Computed values

We ran PBEsol on B-V2O5 (space group C2/c) (remark: doubtful) and found that its electron band mass is 1.22 m0.

We ran WC on Zn5S2Se3 (space group I-4m2, tetragonal) ((100) biaxial strain, ε = +1.5%) and found that its electron band mass is 0.10 m0.

When NbTaNa2O6 (space group R3, rhombohedral) (under uniaxial strain of +0.5% in the [0001] direction) is calculated with PBE, the electron band mass is 0.75 m0.

When InSc4Y2N7 (space group Cm, monoclinic) is calculated with LDA, the electron band mass is 0.32 m0.